Simulation summary

r²SCAN+SOC run on Zr2Nb2C3 [R-3m, rhombohedral], neutral V(C) (next to 6 Nb), calculated in a cell of 28 atoms finished: density of states within about 0.4 eV of the Fermi level = 0.440 states/eV per atom
DFT-r2SCAN run on SrNi2Ga2 [Cmme, orthorhombic] finished: density of states within about 0.4 eV of the Fermi level = 0.585 states/eV per atom
DFT-r2SCAN run on Au7Sb3 [C2/m, monoclinic] finished: density of states within about 0.4 eV of the Fermi level = 0.350 states/eV per atom
DFT-PBEsol run on CaMg2Au2 [P4/mmm, tetragonal], neutral Ca(Au), calculated in a cell of 30 atoms finished: density of states within about 0.4 eV of the Fermi level = 0.492 states/eV per atom
DFT-PBEsol run on Sc5S6 [C2/m, monoclinic] finished: density of states within about 0.4 eV of the Fermi level = 0.386 states/eV per atom, shear modulus (Hill average) = 59.91 GPa, Young's modulus (Hill average) = 146.6 GPa, Poisson's ratio (Hill average) = 0.224, longitudinal speed of sound in a polycrystal = 6.992 km/s, transverse speed of sound in a polycrystal = 4.172 km/s
MS-PBEl run on SrZrCu10 [Pmmm], Zn substituting for Cu (site 2 of 5), 1 in 20 finished: density of states within about 0.4 eV of the Fermi level = 0.529 states/eV per atom
DFT-PBEsol run on La2Pt4Al3Sn [P-4m2], neutral Pt vacancy (site 1 of 3), 30-atom cell finished: density of states within about 0.4 eV of the Fermi level = 0.557 states/eV per atom
DFT-PBEsol run on TaWMoCo9 [R3m, rhombohedral], Zr(Ta), 1/4 substitution finished: density of states within about 0.4 eV of the Fermi level = 0.939 states/eV per atom
HSEsol run on Hf3Co2Ni2Si5 [Pmm2, orthorhombic] finished: density of states within about 0.4 eV of the Fermi level = 0.384 states/eV per atom
DFT-PBEsol run on Ta2V3W [R-3m, rhombohedral], neutral Vac(Ta), calculated in a cell of 24 atoms finished: density of states within about 0.4 eV of the Fermi level = 0.998 states/eV per atom
vdW-DF2 run on Sc6AsS5 [C2/m, monoclinic] finished: density of states within about 0.4 eV of the Fermi level = 0.545 states/eV per atom
v2-sregTM run on LaRuGe [P4/nmm, tetragonal] finished: density of states within about 0.4 eV of the Fermi level = 0.704 states/eV per atom
BEEF-vdW run on MnFe [P-6m2, hexagonal] finished: density of states within about 0.4 eV of the Fermi level = 1.291 states/eV per atom
TPSS run on Zr3SnSi [Cmmm, orthorhombic] finished: density of states within about 0.4 eV of the Fermi level = 0.753 states/eV per atom
DFT-r2SCAN run on Ba3ScHf2O9 [P-3m1, trigonal], Nb(Hf), 1/4 substitution finished: density of states within about 0.4 eV of the Fermi level = 0.479 states/eV per atom
AM05 run on CuMnSnSe4 [Imma, orthorhombic] finished: density of states within about 0.4 eV of the Fermi level = 0.380 states/eV per atom, spin polarisation near the Fermi level = -4.14 %, largest spin moment on one atom = 3.059 μB